Simulation summary

Calculations on Au2Ag2Ga [P4/mbm] with r2SCAN meta-GGA yield a volume of 18.6 Å³/atom.